NiMoTi₆ in I4/mmm, tetragonal; GGA-PBEsol; N(E) within ~0.4 eV of E_F: 1.368 states/eV per atom
Ta2PdAl3 in P63/mmc; r2SCAN+SOC; N(E) within ~0.4 eV of E_F: 0.369 states/eV per atom
cubic FeSrO₃, gallium substituting for iron, site fraction 1/7; HSEsol; N(E) within ~0.4 eV of E_F: 0.059 states/eV per atom; spin polarisation near the Fermi level: 86.90 %; total magnetization of the cell: 23 μ_B; maximum local spin moment: 3.372 μ_B
RhIrNb₂ in P4/mmm, tetragonal, neutral hydrogen in an interstitial position, calculated in a cell of 32 atoms; HSE; N(E) within ~0.4 eV of E_F: 0.637 states/eV per atom
Cu5Si in P-62m, neutral Cu vacancy (next to 9 Cu and 3 Si), 36-atom cell; r²SCAN; N(E) within ~0.4 eV of E_F: 0.317 states/eV per atom
Al₂NiO₄ in I4₁/amd, tetragonal, arsenic substituting for aluminum, site fraction 1/8; MGGAC; N(E) within ~0.4 eV of E_F: 0.225 states/eV per atom; spin polarisation near the Fermi level: -87.07 %; total magnetization of the cell: 8 μ_B; maximum local spin moment: 1.732 μ_B
Al₄Pt₂Co in R-3m, rhombohedral, neutral platinum vacancy, calculated in a cell of 28 atoms; r²SCAN; N(E) within ~0.4 eV of E_F: 0.244 states/eV per atom
NpOS in P4/nmm, neutral Np vacancy, 24-atom cell; GGA-PBEsol (remark: doubtful); N(E) within ~0.4 eV of E_F: 1.462 states/eV per atom; spin polarisation near the Fermi level: 97.34 %